Calculated properties

Calculations on LiNbO3-type ZnTiO₃ with r2SCAN yield an elastic stiffness C11 of 342 GPa, an elastic stiffness C12 of 172 GPa, an elastic stiffness C13 of 123 GPa, an elastic stiffness C33 of 271 GPa, an elastic stiffness C44 of 69.3 GPa and an elastic stiffness C14 of 11.9 GPa. Calculations on n-type conduction in I1 O6 Rb1 Sn1 (P6₃22, hexagonal) with r2SCAN with spin–orbit coupling yield a thermoelectric power at 300 K and a carrier density of 1e+18 cm⁻³ of -430 μV/K, a thermoelectric power at 300 K and a carrier density of 1e+19 cm⁻³ of -238 μV/K, a thermoelectric power at 300 K and a carrier density of 1e+20 cm⁻³ of -85 μV/K and a thermoelectric power at 300 K and a carrier density of 1e+21 cm⁻³ of -23 μV/K. With HSE06 with spin–orbit coupling, we obtain for n-type conduction in F4 H1 K1 O1 Te1 (P2₁, monoclinic) a maximum power factor per unit relaxation time (PF/τ) at 300 K of 6.5 ×10¹⁰ W/(m K² s), a maximum power factor per unit relaxation time (PF/τ) at 600 K of 15 ×10¹⁰ W/(m K² s) and a maximum power factor per unit relaxation time (PF/τ) at 900 K of 19 ×10¹⁰ W/(m K² s). Calculations on free holes in Ag1 In1 Mg2 Te4 (I4̄2m, tetragonal) with r2SCAN with spin–orbit coupling yield a maximum power factor per unit relaxation time (PF/τ) at 300 K of 7.1 ×10¹⁰ W/(m K² s), a maximum power factor per unit relaxation time (PF/τ) at 600 K of 20 ×10¹⁰ W/(m K² s) and a maximum power factor per unit relaxation time (PF/τ) at 900 K of 33 ×10¹⁰ W/(m K² s).